| Compound | Space group | Method | Formation enthalpy [eV atom⁻¹] |
|---|---|---|---|
| Ni2CuIn6 | I4/mmm | r²SCAN | -0.15 |
| CaPdAl6 | P4/mmm | r²SCAN | -0.41 |
| K2AgTaTe2Se2 | Fdd2 | r2SCAN+rVV10 | -0.86 |
| Sc2SnS4 | C2/m | r2SCAN+rVV10 | -1.69 |
| neodymium tantalate (NdTaO4) | P2 | r²SCAN | -3.47 |
| Ba4Zn3Si20 | Pm-3n | r²SCAN | -0.26 |
| BiGaO3 | P4mm | r2SCAN+rVV10 | -1.74 |
| La2GeS | I4_1/amd | r²SCAN | -1.75 |
| CaNiVO5 | C2/c | r2SCAN+U | -2.26 |
| Ni13Pt8Si2B6 | Fm-3m | r²SCAN | -0.30 |
| Cu5V12O30 | P-1 | r2SCAN+U | -2.09 |
| Na3PtO4 | P2/c | r²SCAN | -1.29 |